First-principles data

[DFT-PBEsol] Ag₂AlBTe₂Se₂ in C2: density = 5.796 g/cm³, average nearest-neighbor distance ⟨dNN⟩ = 2.315 angstrom, a = 8.432 angstrom, cell length b = 10.72 angstrom, cell parameter along the c axis = 5.838 angstrom, β (conventional cell) = 133.6 °
[DFT-PBEsol] Sr₃ZnN₂O in P4/mmm: electron band mass = 0.54 m_0
[DFT-PBEsol] V₄Cr in I4/m (remark: without LO-TO splitting): ω_max(Γ) = 284 cm⁻¹
[r2SCAN+rVV10] SrIn2I4 in C2/m, -1.6% biaxial strain in the (010) plane: V/N = 41.0 Å³/atom
[DFT-PBEsol] Cs₂NaAlH₆ in Fm3̄m: εs = 9.2
[optB88-vdW] CdPbSe₂ in C2/m (remark: doubtful: it includes the strain energy of another functional's geometry): ΔHf = -0.53 eV atom⁻¹
[DFT-r2SCAN] BeCu₂BrCl₃ in Cm: εs = 5.6
[DFT-PBEsol] Mg₅ZnTe₆ in P3̄1m: V/N = 25.3 Å³/atom
[r2SCAN+rVV10] CoNiIn2 in P4/mmm: density of states within about 0.2 eV of the Fermi energy = 0.424 states/eV per atom, ⟨vF⟩ = 6.215 10⁵ m/s, spin polarisation in the vicinity of the Fermi level = -21.39 %, highest spin magnetic moment among all atomic sites = 1.200 Bohr magnetons
[DFT-r2SCAN] AgAlSe₂ in P4̄m2, +0.75% biaxial strain in the (001) plane: out-of-plane strain ε⊥ for the (001) orientation = -0.899 %
[DFT-PBEsol] GaAl₄N₂As₃ in R3m, -0.75% biaxial strain in the (0001) plane (remark: without LO-TO splitting): ω_max(Γ) = 676 cm⁻¹
[DFT-HSE06] Fe2PdPtNi4B4 in Amm2: density of states within about 0.4 eV of the Fermi energy = 0.334 states/eV per atom, spin polarisation in the vicinity of the Fermi level = -24.16 %, highest spin magnetic moment among all atomic sites = 3.236 Bohr magnetons